When AgB2O4 [I-42d] is calculated with r2SCAN and HSE06, the frequency of the highest polar LO mode is 1172 cm^-1.